TiVTe4 (titanium vanadium telluride), 2D sheet by GGA-PBE -> work function 4.67 eV